Calculated properties

- chalcopyrite copper indium diselenide in I-42d, Br at the Se position, on 1 of 16 sublattice sites: HSE06 hybrid DFT (remark: doubtful: it includes the strain energy of another functional's geometry) substitution energy 1.23 eV
- ordered Mg0.5Cd0.5Se in Cm: r²SCAN+rVV10 cell volume per atom 27.2 Å3/atom
- Ti2RhPtGa2 in P-6m2, neutral Ga-on-Ti antisite, 36-atom simulation cell: GGA-PBEsol near-Fermi-level density of states (DOS, window half-width ≈ 0.4 eV) 0.607 states/eV per atom
- (11-20) KBiSTe surface in R3m, d_slab = 6.4 Å: DFT-LDA conduction band minimum below the vacuum level 3.44 eV
- SrCaPd2P2 in Pmm2: WC near-Fermi-level density of states (DOS, window half-width ≈ 0.4 eV) 0.445 states/eV per atom
- ordered In0.5Al0.5Se in I4/mcm: SG4 B0 36 GPa
- Fe3RuP4 in C2: GGA-PBEsol near-Fermi-level density of states (DOS, window half-width ≈ 0.4 eV) 0.617 states/eV per atom, polycrystalline shear modulus in the Voigt-Reuss-Hill approximation 71.57 GPa, E_Hill 193.7 GPa, maximum zone-centre vibrational frequency of the computational cell 464.1 1/cm, formation energy referenced to the Immm phases of RuP and FeP 29.77 meV atom⁻¹, Poisson's ratio νH in the Hill approximation 0.353
- Nb3Ru7Ir2 in P-4m2, neutral Ru vacancy (site 1 of 4), 48-atom cell, from the pure elements: r2SCAN meta-GGA energy of formation 2.42 eV